Computed values

| Formula | Symmetry | Functional | Computed electronic band gap [eV] |
|---|---|---|---|
| BiScB2S6 | R-3 | r2SCAN+rVV10 | 1.56 |